{"formula": "wurtzite gallium(III) nitride", "sg": "P6_3mc, #186", "case": "native N interstitial paired with Al at the Ga position, charge 0, spin 1/2, about C1 symmetry, nucleus: Ga with 4 N at 1.86 to 1.93 Å, 1.86 Å from the atom with the most spin", "xc": "DD-PBE0 on HSE06 geometries", "remark": "the isotropic part lacks core polarization", "A_iso(⁶⁹Ga) [MHz]": -73.9, "axial hyperfine coupling constant b of ⁶⁹Ga (with A∥ = a + 2b) [MHz]": 2.38}
{"formula": "IGZO (InGaZnO4)", "sg": "P2/m, #10", "case": "H interstitial defect paired with a Zn vacancy, Ga and Zn ordered in rows, charge 0, spin 1/2, about C1 symmetry, nucleus: Ga with 5 O at 1.87 to 2.11 Å, 1.89 Å from the atom with the most spin", "xc": "r2SCAN on HSE06 geometries", "remark": "this charge is never the stable one; the isotropic part lacks core polarization; in a test radical the isotropic part was over 25% off the all-electron value", "A_iso(⁶⁹Ga) [MHz]": -92.4, "axial hyperfine coupling constant b of ⁶⁹Ga (with A∥ = a + 2b) [MHz]": -1.08}
{"formula": "zinc-blende gallium(III) arsenide", "case": "Ga vacancy paired with O at the As position, charge 0, spin 1, about Cs symmetry, nucleus: Ga with 4 As at 2.44 to 2.47 Å, 2.44 Å from the atom with the most spin, mean of 2 alike", "xc": "r2SCAN on HSE06 geometries", "remark": "the isotropic part lacks core polarization; in a test radical the isotropic part was over 25% off the all-electron value", "A_iso(⁶⁹Ga) [MHz]": -17.7, "axial hyperfine coupling constant b of ⁶⁹Ga (with A∥ = a + 2b) [MHz]": 1.39}
{"formula": "β-Ga2O3", "sg": "C2/m", "case": "Zn on Ga's site, charge +1, spin 1, on the Ga site with 4 O at a mean 1.84 Å, about Cs symmetry, nucleus: Ga with 6 O at 1.93 to 2.09 Å, 3.36 Å from the atom with the most spin, mean of 2 alike", "xc": "r2SCAN on HSE06 geometries", "remark": "the isotropic part lacks core polarization; in a test radical the isotropic part was over 25% off the all-electron value", "A_iso(⁶⁹Ga) [MHz]": -11.5, "axial hyperfine coupling constant b of ⁶⁹Ga (with A∥ = a + 2b) [MHz]": 0.20}